Simulation summary

According to PET-OMat-S (machine-learned potential), a neutral V_N center in Ca2NBr (space group R-3m) (28-atom supercell, elemental reference states) has a defect formation energy of 3.3 eV.